DFT results

PBEsol gives OsTlO3 in R-3 an E_f of -0.92 eV/atom.
LDA gives the platinum cobalt germanide PtCo3Ge4 in Pm (remark: doubtful: it includes the strain energy of another functional's geometry) an E_f of -0.38 eV/atom.
vdW-DF-C09 gives ScSbSe3 in P2_1/m (remark: doubtful: it includes the strain energy of another functional's geometry) an E_f of -1.02 eV/atom.
HSE06 predicts that the hafnium aluminum phosphide Hf3AlP in Cmcm has an E_f of -0.73 eV/atom.
r2SCAN predicts that Co3Cu4Al7 intermetallic in P4/mmm has an E_f of -0.38 eV/atom.
PET-MAD-S 1.6+D3(BJ) (machine-learned potential) predicts that an isolated sheet of LaAt3 in Cmcm (thickness 1 layer) has an E_f of -1.53 eV/atom.
PBEsol gives the barium scandium sulfide BaSc2S3 in P-3m1 an E_f of -2.01 eV/atom.
BEEF-vdW gives V3Pd6Cu2Ag intermetallic in Cmmm an E_f of -0.14 eV/atom.
HSE06 predicts that Sr2Sb2O2Te3 in C2/m has an E_f of -1.43 eV/atom.
PBEsol gives the magnesium cadmium selenide MgCd2Se3 in P-3m1 an E_f of -0.72 eV/atom.
r2SCAN predicts that Cu3AgCd2Si2S4Te4 in C2 has an E_f of -0.37 eV/atom.
WC predicts that the yttrium selenide Y2Se3 in C2/c (remark: doubtful: it includes the strain energy of another functional's geometry) has an E_f of -1.98 eV/atom.